Computed values

rhombohedral double perovskite Ba₂BiTaO₆, (0001) plane strained biaxially by +1.6%, remaining dimensions unchanged | DFT-r2SCAN (remark: doubtful) | directional harmonic mean hole mass ⟨1/mh*⟩⁻¹ 0.425 mₑ
ordered Zr₀.₅Ti₀.₅O₂ (space group Cmmm, no. 65), (001) plane strained biaxially by +1%, remaining dimensions unchanged | DFT-PBEsol | directional harmonic mean hole mass ⟨1/mh*⟩⁻¹ 2.136 mₑ | strain energy per atom 2.861 meV/atom | half-trace of the in-plane stress tensor (compression negative) 4.362 GPa
PbCd₂S₂Se (space group P3m1, no. 156) | DFT-r2SCAN | directional harmonic mean hole mass ⟨1/mh*⟩⁻¹ 0.641 mₑ
AlNbO4 (space group P21/c), at 9 GPa | DFT-r2SCAN | directional harmonic mean hole mass ⟨1/mh*⟩⁻¹ 1.611 mₑ
Mg₂Cd₃HgTe₆ (space group Cm, no. 8), (100) in-plane biaxial strain of +3% | DFT-PBE | directional harmonic mean hole mass ⟨1/mh*⟩⁻¹ 0.189 mₑ | strain energy per atom 6.744 meV/atom | half-trace of the in-plane stress tensor (compression negative) 1.017 GPa
Hf2ZrGeO8 (space group R3m) | DFT-r2SCAN | directional harmonic mean hole mass ⟨1/mh*⟩⁻¹ 1.098 mₑ
Sc2InGaS6 (space group Cm), +1% biaxial strain in the (001) plane | r²SCAN+rVV10 | directional harmonic mean hole mass ⟨1/mh*⟩⁻¹ 0.782 mₑ
TiSiO₄ (space group P2, no. 3), [100], [001] shear strain component = +4.5% | WC (remark: doubtful) | directional harmonic mean hole mass ⟨1/mh*⟩⁻¹ 3.089 mₑ
AuAlO₂ (space group R3̄m, no. 166) | DFT-PBE (remark: doubtful) | directional harmonic mean hole mass ⟨1/mh*⟩⁻¹ 0.459 mₑ
BaZrO₃ (space group I4/mcm, no. 140) | DFT-PBEsol (remark: doubtful) | directional harmonic mean hole mass ⟨1/mh*⟩⁻¹ 3.342 mₑ
zircon LuVO₄, +4.5% axial strain in the [001] direction | DFT-PBE | directional harmonic mean hole mass ⟨1/mh*⟩⁻¹ 4.011 mₑ | strain energy per atom 16.95 meV/atom | uniaxial stress (tension positive) 8.636 GPa
GeSi7 (space group Pmm2), +3% shear strain between [100] and [010] | DFT (LDA) (remark: doubtful: the gap is so narrow that the bands may be inverted) | directional harmonic mean hole mass ⟨1/mh*⟩⁻¹ 0.206 mₑ